Simulation summary

Task: estimate the r2SCAN+rVV10 result for CrTa<sub>2</sub>S<sub>6</sub> in #12.
Answer: shear modulus G 24.5 GPa, E 61.5 GPa, Poisson's ratio (μ) 0.25, density ρ 5.64 g/cm³, bulk modulus B 33.0 GPa and universal anisotropy index A^U 8.1